Simulation summary

## La5Gd3O12(001) slab in P1, no. 1, LaO2 termination above La2O, from the bulk band edges
DFT (r2SCAN) results
electron affinity: 0.45 eV

## (CoxFe1−x)2MnAl (x = 0.25) in Fm-3m, no. 225, random substitutional alloy
DFT (r2SCAN) results
remark: The cell didn't keep the structure that is given, since it was strained by 9%, so its values are those of a distorted form
E_f: -0.14 eV atom⁻¹

## Ru0.5Sc0.5Al in Pm-3m, random alloy
DFT (r2SCAN) results
remark: The cell didn't keep the structure that is given, since its atoms moved up to 1.5 Å from their sites and it was strained by 7%, so its values are those of a distorted form
E_f: -0.56 eV atom⁻¹

## pentavanadium trisilicide in P63/mcm, no. 193, Cu as a dilute alloying solute
DFT (r2SCAN) results
remark: it replaces V; with a chemical potential of -0.6 eV for the replaced atom
ΔH_sol (elemental solute reference): 0.95 eV